* rock-salt PbSe (Fm-3m), neutral Pb vacancy, 32-atom cell: rev-vdW-DF2 (remark: doubtful) total spin magnetic moment of the cell 0.227 μ_B, largest single-site spin moment (m_max) 0.011 μ_B
* Ga5AlP6 (P3m1, No. 156), neutral vacant gallium site (site 1 of 5), 48 atoms/cell: DFT-LDA (remark: doubtful) total spin magnetic moment of the cell 0.933 μ_B
* KMnBi (P4/nmm, No. 129), neutral vacant manganese site, 24 atoms/cell: GGA-PBEsol (remark: doubtful: the moment doesn't fit the electron count, so bands are partly filled on this k-mesh) total spin magnetic moment of the cell 4.186 μ_B, largest single-site spin moment (m_max) 3.780 μ_B
* beta-Ge3N4 (P63/m), neutral N vacancy (site 2 of 2), 28-atom cell: GGA-PBE (remark: doubtful) total spin magnetic moment of the cell 0.465 μ_B, largest single-site spin moment (m_max) 0.022 μ_B